First-principles data

## a-SiO2 (F coverage: 4.1 nm⁻²), reaction F* + SiMe3(NMe2) → NMe2* + SiMe3F (SiMe3(NMe2) = (dimethylamino)trimethylsilane), supercell area 1.45 nm², p_gas = 10 Pa
transition-state theory on HSE06-D3(BJ)//r2SCAN+rVV10 results
remark: r2SCAN+rVV10 missed its lab check on sticking probabilities; one patch of a glass that a learned potential made; the slab has a lower form; with estimated vibrations
log10 of the rate constant of the reaction from the adsorbed state in s⁻¹ (250 °C): -1.7

## bare Pnma-NiSi(010) (shortest cell edge along b), surface Ni atom (bonded to 4 Si, and to Cl of the adsorbate; 0.2 Å above the adsorbate-free surface's top heavy atom) beside intact adsorbed SnCl4, 0.89 nm⁻² coverage
RPBE ΔSCF on r2SCAN+rVV10 geometries results
remark: its lab check passed, but had no case like this; the thin slab distorts; the surface is metastable, as it has a lower form; partly dissociated, with a bond stretched by over 18%; at best metastable, as a reacted form is lower
core-level Ni 2p3/2 binding-energy shift (relative to the substrate's own line): -0.80 eV

## amorphous InGaZnO4 of low density (4.75 g/cm³), O atom (bonded to 1 In and 2 Ga; 3.48 Å from the defect) at an O vacancy (charge 0; the missing O was bonded to 1 In and 1 Ga; nearest metals In at 1.6 Å, Ga at 1.6 Å, In at 3.2 Å, Zn at 3.6 Å and Ga at 3.8 Å)
LAK on r2SCAN geometries results
remark: such values missed their lab check; a learned potential made the glass
quadrupole coupling C_Q of ¹⁷O: 5.15 MHz

## SiH3N(CH3)2* ⟶ SiH2N(CH3)2* + H* at the Si-terminated (011) facet of PtSi (lattice constants b < a < c)
optB88-vdW//rev-vdW-DF2 results
remark: not checked against measurements
reaction energy (each species adsorbed separately): -1.00 eV

## Pt(MeCp)Me3 adsorbed on hydroxylated monoclinic HfO2(-111), with 2.3 terminal OH, 2.3 bridging OH and 2.3 H2O per nm², adsorbed as the whole molecule, 0.76 per square nanometre
rev-vdW-DF2//r2SCAN+rVV10 results
remark: not checked against measurements
adsorption energy (negative if bound): -0.63 eV

## dissociation of adsorbed WHBr into adsorbed WH and Br on W(110)
harmonic transition-state theory on RPBE//rev-vdW-DF2 results
log10 of the forward rate constant in s⁻¹ (200 °C): 7.0
log10 of the forward rate constant in s⁻¹ (300 °C): 8.0
log10 of the forward rate constant in s⁻¹ (400 °C): 8.7
log10 of the backward rate constant in s⁻¹ (300 °C, per site at unit coverages): 11.0

## O vacancy near the interface of SiO2 on Si3N4, interface 2, depth 1.4 Å into a-SiO2, 2 silicon neighbors
DFT (r2SCAN) results
remark: one site in one model; one charge is only metastable; the defect moves or rebonds away from this site; the same calculation in HSE06 missed its lab check
transition level above valence band of amorphous Si3N4 (+2/0): -0.32 eV
transition level above valence band of amorphous Si3N4 (+1/0): -0.61 eV

## a free-standing (110) film of 3 cation layers cut from cubic (Fm-3m) ZrO2, bare, held to its symmetry
HSE06 on r2SCAN+rVV10 geometries results
remark: not checked against measurements; keeps its phase only while its symmetry is held
surface energy (mean of both faces): 1.75 J/m2
energy relative to the bulk monoclinic (P21/c) phase: 1498.0 meV per cation
magnitude of the difference between its faces' vacuum levels: 0.00 eV

## the reaction CHNH* → CH* + NH* on Si-terminated NiSi2(111)
r2SCAN+rVV10//rev-vdW-DF2 results
remark: the same calculation in rev-vdW-DF2 missed its lab check; the surface itself rearranges
activation barrier from the adsorbed reactant: 2.05 eV

## SiH(NMe2)3 adsorbed on bare AlN(10-10), coverage 1.08 per nm², reacted: split into SiC4H13N2 (on Al and N) and C2H6N (on Al), 1 Si-N bond opened
rev-vdW-DF2//r2SCAN+rVV10 results
remark: not checked against measurements; other products may be lower
reactive adsorption energy from the gas (negative if exothermic): -3.75 eV

## the gas-phase ion-pair formation e⁻ + Ru(chd)(CO) → Ru(chd)⁻ + CO⁺ + e⁻, chd: 1,3-cyclohexadiene
ωB97M-V//ωB97X-D3(BJ) results
remark: not checked against measurements
thermochemical threshold energy at 0 K: 16.05 eV

## epitaxial Pd film lattice-matched in plane to bare Ti-terminated TiN(111)
RPBE results
remark: the same calculation in r2SCAN+rVV10 missed its lab check on wetting; the slab's magnetism may be an artefact; this method wrongly makes the bulk metal magnetic
energy per atom to add monolayer 1 from the unstrained bulk metal (negative if it wets): -1.21 eV
energy per atom to add monolayer 2 from the unstrained bulk metal: 0.22 eV
energy per atom to add monolayer 3 from the unstrained bulk metal: 0.14 eV
change in surface energy from the first monolayer, against the bulk metal: -2.51 J/m²

## transformation of the singlet [ZrF2(OH)3(H2O)]⁻ octahedron into the singlet [ZrF2(OH)3]⁻ trigonal bipyramid with water as solvent, stoichiometry completed with H₂O(l)
PBE0-D3(BJ)/SMD//B3LYP-D4 with no outer waters results
remark: not checked against measurements
standard Gibbs energy change at 25 °C: -1.4 kJ/mol

## β-Si3N4(0001) with 6.0 Cl and 6.0 NH per nm², (dimethylamino)trimethylsilane adsorbed, 1.50 nm² cell
rev-vdW-DF2//r2SCAN+rVV10 results
remark: not checked against measurements
molecular adsorption energy (negative if bound): -0.39 eV

## an O vacancy holding one H in amorphous In-Ga-Zn oxide (In:Ga:Zn = 2:1:3), mean over sites
HISS + transition-state theory with r2SCAN prefactors results
remark: a learned potential made the glass; not checked against measurements; in r2SCAN it would probably ionise first at some sites
log10 of the lowest-barrier hop's rate per second (charge +1, H moves among the metals, at 100 °C): -12.2
log10 of the lowest-barrier hop's rate per second (charge +1, H moves among the metals, at 250 °C): -4.9
log10 of the lowest-barrier hop's rate per second (charge +1, H moves among the metals, at 400 °C): -0.9

## In-Ga-Zn oxide (amorphous, 4:2:3 metal atomic ratio), Zn atom (neighbours O at 1.94, 1.97 and 1.99 Å; H at 1.70 Å; nearest metal In at 2.97 Å; 1.7 Å from the defect) at an O vacancy holding one H (charge +1; as H on metal; the missing O was bonded to 1 In, 1 Ga and 2 Zn; nearest metals Zn at 1.8 Å, Zn at 2.1 Å, In at 2.5 Å, Ga at 2.9 Å and Zn at 3.4 Å)
DFT (r2SCAN) results
remark: not checked against measurements; a learned potential made the glass; without the cell's charged background, about 0.2 eV higher per unit of positive charge; with the core hole its sign may differ
initial-state Zn 1s binding-energy shift (relative to its element's mean in the defect-free film): 0.62 eV
initial-state Zn 1s binding-energy shift (relative to the same atom without the defect): 0.72 eV